First-principles data

We ran r²SCAN50 on ordered In₀.₃₇₅Ga₀.₁₂₅Al₀.₅Sb₀.₁₂₅As₀.₈₇₅ [Pm] (remark: doubtful: it includes the strain energy of another functional's geometry) and found that its mixing enthalpy with respect to Pm In₃GaAl₄Sb₈ and Pm In₃GaAl₄As₈ is 28.03 meV per atom.

We ran HSE06 hybrid DFT on ordered In₀.₃₇₅Ga₀.₁₂₅Al₀.₅Sb₀.₈₇₅As₀.₁₂₅ [Pm] and found that its mixing enthalpy with respect to Pm In₃GaAl₄Sb₈ and Pm In₃GaAl₄As₈ is 5.253 meV per atom.